We ran HSE06 on Cl on O's site next to Sr on Zr's site in monoclinic ZrO2 (space group P21/c) (charge -2, spin 1/2, on the O site with 3 Zr at a mean 2.09 Å, about C1 symmetry, nucleus: Sr with 6 O at 2.28 to 2.52 Å and 1 Cl at 2.74 Å, part of the defect, 3.64 Å from the atom with the most spin) (remark: the isotropic part lacks core polarization) and found that its isotropic ⁸⁷Sr hyperfine coupling a is 0.31 MHz and its axial ⁸⁷Sr hyperfine coupling b (A∥ = a + 2b) is -0.08 MHz.